Simulation summary

beta-Sn, shear strain of +2.25% between the [110] and [001] directions; GFN1-xTB (tight binding); energy relative to the unstrained cell: -0.202 meV/atom; shear stress: -0.205 GPa
Ti$_2$FeIr$_2$CuGa$_2$ (space group P$\bar{4}$m2), -1% isotropic strain within the (001) plane; r²SCAN (remark: doubtful); energy relative to the unstrained cell: 2.553 meV/atom; mean in-plane stress, positive in tension: -2.877 GPa
atokite (Pd$_3$Sn), +3% biaxial (111) strain at constant perpendicular cell length; PET-OMAD-S (machine-learned potential); energy relative to the unstrained cell: 29.55 meV/atom; mean in-plane stress, positive in tension: 9.201 GPa
Ru$_2$Al$_3$ (space group I4/mmm), uniaxial strain ε = -1.5% along [100]; r²SCAN; energy relative to the unstrained cell: 2.969 meV/atom; uniaxial stress, positive in tension: -4.643 GPa
tetra-auricupride (AuCu), -4.5% isotropic strain within the (100) plane; r2SCAN+SOC (remark: doubtful); energy relative to the unstrained cell: 13.14 meV/atom
γ-MoNi$_3$, +1.6% isotropic strain within the (001) plane; MACE-MPA-0 (machine-learned potential); energy relative to the unstrained cell: 7.403 meV/atom; mean in-plane stress, positive in tension: 6.056 GPa
Hg$_3$Be$_2$S$_5$ (space group R3m), uniaxial strain ε = -1% along [0001]; PBEsol; energy relative to the unstrained cell: 0.750 meV/atom; uniaxial stress, positive in tension: -1.141 GPa
In4SbSe3 (space group I4/mmm), +1% biaxial strain in the (001) plane; PET-OMAD-S (machine-learned potential); energy relative to the unstrained cell: 1.725 meV/atom; mean in-plane stress, positive in tension: 1.073 GPa
NbW$_2$Mo$_3$Co$_7$ (space group R3m), -1.2% isotropic strain within the (0001) plane; PET-OMat-S (machine-learned potential); energy relative to the unstrained cell: 5.692 meV/atom; mean in-plane stress, positive in tension: -6.063 GPa
antiperovskite Ba$_3$SnO, +2.4% isotropic strain within the (110) plane; LDA; energy relative to the unstrained cell: 8.847 meV/atom; mean in-plane stress, positive in tension: 2.061 GPa
InBr (space group Cmcm), -1.5% isotropic strain within the (010) plane; PBEsol; energy relative to the unstrained cell: 2.344 meV/atom; mean in-plane stress, positive in tension: -0.693 GPa
Hg$_2$PoTe (space group P4/mmm), ε = +3% along [110], all other strain components zero; HSE06 (remark: doubtful); energy relative to the unstrained cell: 6.799 meV/atom
CrAl$_3$ (space group I4/mmm), uniaxial strain ε = -1% along [001]; MACE-MPA-0 (machine-learned potential) (remark: not the ground state); energy relative to the unstrained cell: 0.493 meV/atom; uniaxial stress, positive in tension: -1.113 GPa
double perovskite LiLa$_2$NbO$_6$, -1.2% isotropic strain within the (001) plane; PBEsol; energy relative to the unstrained cell: 1.982 meV/atom; mean in-plane stress, positive in tension: -2.050 GPa
ordered Si$_{0.5}$Sn$_{0.5}$ (space group Cm), -1.5% isotropic strain within the (001) plane; LDA; energy relative to the unstrained cell: 5.015 meV/atom; mean in-plane stress, positive in tension: -1.966 GPa
ScHfNO2 (space group I212121), -1% biaxial strain in the (001) plane; MACE-MPA-0 (machine-learned potential); energy relative to the unstrained cell: 3.067 meV/atom; mean in-plane stress, positive in tension: -3.987 GPa
Ni$_5$Ag$_3$In$_4$ (space group P3m1), uniaxial strain ε = +4.5% along [11$\bar{2}$0]; r²SCAN (remark: doubtful); energy relative to the unstrained cell: 3.629 meV/atom
Pd$_8$Te (space group I4/mmm), uniaxial strain ε = +2.25% along [110]; GFN1-xTB (tight binding); energy relative to the unstrained cell: 0.062 meV/atom; uniaxial stress, positive in tension: 0.283 GPa
Hf6PtSn (space group P-3), +3% biaxial strain in the (0001) plane; PET-OMat-S (machine-learned potential); energy relative to the unstrained cell: 21.11 meV/atom; mean in-plane stress, positive in tension: 5.244 GPa
TaAs$_2$ (space group C2/m), shear strain of +2.25% between the [010] and [001] directions; r²SCAN; energy relative to the unstrained cell: 3.021 meV/atom; shear stress: 2.381 GPa
Ti$_3$Al (space group P6$_3$/mmc), shear strain of +5.4% between the [1$\bar{1}$00] and [0001] directions; PBEsol; energy relative to the unstrained cell: 9.253 meV/atom; shear stress: 3.390 GPa
CdAl$_2$O$_4$ (space group Imma), +4.5% biaxial (001) strain at constant perpendicular cell length; MACE-MPA-0 (machine-learned potential); energy relative to the unstrained cell: 45.55 meV/atom; mean in-plane stress, positive in tension: 13.23 GPa
tiemannite (HgSe), shear strain of +3% between the [001] and [110] directions; r²SCAN; energy relative to the unstrained cell: 1.707 meV/atom; shear stress: 0.628 GPa
CaRhO$_6$Br (space group P312), +2.4% biaxial (0001) strain at constant perpendicular cell length; CHGNet 0.3.0 (machine-learned potential); energy relative to the unstrained cell: 14.74 meV/atom; mean in-plane stress, positive in tension: 6.523 GPa